Calculated properties

Task: estimate the DFT (r2SCAN) result for the point defect Fe_Zn (site 2 of 3) in ordered Hg0.25Zn0.75Se0.5Te0.5 in R3m (1 in 12) (remark: doubtful: the run may have ended in a false, metastable or unconverged electronic or spin state).
Answer: average distance from the dopant site to its 4 nearest neighbors 2.558 Å

Q: What does mTASK give for Zr3NbAl12 in P4mm?
A: The DOS within ~0.4 eV of E_F is 0.243 states/eV per atom.

Q: What does DFT (r2SCAN) give for RhPd5 in P4/mmm?
A: The mean atomic volume is 14.7 A^3/atom.

Q: What does rVV10 give for a 2D sheet of ordered PtSe1.5Te0.5 in P2_1/m (3 layers)?
A: The WF is 5.10 eV.